amorphous InGaZnO4 with a low mass density of 4.75 g cm⁻³, O atom (of a hydroxyl; neighbours Zn at 2.05 Å (which has 5 O), In at 2.21 Å (5 O), In at 2.37 Å (6 O); H at 0.981 Å; 0.98 Å from the defect) at interstitial H (charge +1; as a hydroxyl; nearest metals In at 2.6 Å, In at 2.6 Å, Zn at 2.8 Å, In at 2.8 Å and Zn at 3.0 Å) / r2SCAN (remark: not checked against measurements; a learned potential made the glass; without the cell's charged background, about 0.2 eV higher per unit of positive charge; with the core hole its sign may differ) / O 1s XPS binding energy shift (initial-state approximation) referenced to the mean of all O sites in the defect-free film 0.74 eV / ΔEB(O 1s, initial state) with respect to the same site in the defect-free cell 1.00 eV